DFT results

Within r2SCAN, ZrGe2 (Cmcm) is found to have a net magnetization of 0.00 μB per atom.